{"compound": "monoclinic TiHfN", "space_group": "Pm", "method": "PET-OMat-S (machine-learned potential)", "formation energy [eV/atom]": -1.31}
{"compound": "NbMo3", "space_group": "P2/m", "method": "PET-OMAD-S (machine-learned potential)", "formation energy [eV/atom]": -0.06}
{"compound": "rhombohedral ZrMg2SiO6", "space_group": "R3", "method": "SevenNet-0 (machine-learned potential)", "formation energy [eV/atom]": -2.84}
{"compound": "tetragonal GeBi2Se2Te2", "space_group": "I-4m2", "method": "PET-MAD-S 1.6 (machine-learned potential)", "formation energy [eV/atom]": -0.12}
{"compound": "cubic CoMnOsSi", "space_group": "F-43m", "method": "DFT (PBEsol)", "formation energy [eV/atom]": -0.29}
{"compound": "rhombohedral AlLuLa2O6", "space_group": "R-3", "method": "DFT (PBE)", "formation energy [eV/atom]": -3.40}
{"compound": "rhombohedral ordered Mg0.5Zn0.5O", "space_group": "R-3m", "method": "DFT (r2SCAN)", "remark": "doubtful: it includes the strain energy of another functional's geometry", "formation energy [eV/atom]": -2.29}
{"compound": "rhombohedral AlBN2", "space_group": "R3m", "method": "DFT (PBEsol)", "formation energy [eV/atom]": -1.01}
{"compound": "hexagonal PbLaPI2", "space_group": "P-6m2", "method": "rVV10", "formation energy [eV/atom]": -0.69}
{"compound": "monoclinic GaInY6N8", "space_group": "C2/m", "method": "SevenNet-l3i5 (machine-learned potential)", "formation energy [eV/atom]": -1.24}
{"compound": "tetragonal Zr2PbBaO6", "space_group": "P4/mmm", "method": "DFT (PBEsol)", "formation energy [eV/atom]": -2.94}
{"compound": "tetragonal NiCo8B2Si4", "space_group": "I-42m", "method": "DFT (PBE)", "formation energy [eV/atom]": -0.45}
{"compound": "monoclinic AlSc2GaN4", "space_group": "P2/m", "method": "PET-OMAD-S (machine-learned potential)", "formation energy [eV/atom]": -1.39}
{"compound": "Ni2Pd4Ge2Si", "space_group": "Pm", "method": "DFT (r2SCAN)", "remark": "doubtful: it includes the strain energy of another functional's geometry", "formation energy [eV/atom]": -0.47}
{"compound": "cubic ordered AlSb0.25P0.75", "space_group": "P-43m", "method": "DFT (PBE)", "formation energy [eV/atom]": -0.45}
{"compound": "HfGeTi2O8", "space_group": "P422", "method": "DFT (PBE)", "remark": "doubtful: it includes the strain energy of another functional's geometry", "formation energy [eV/atom]": -2.70}